Computed values

Task: estimate the rev-vdW-DF2//r2SCAN+rVV10 result for the reaction MoOCl4 → MoOCl3* + Cl* on aminated monoclinic HfO2(001), with 3.8 bridging NH2 and 3.8 bridging OH per nm² (1.06 nm² cell) (remark: not checked against measurements; the slab has a lower form).
Answer: reaction energy with the products still adsorbed, referenced to the separated reactants -1.29 eV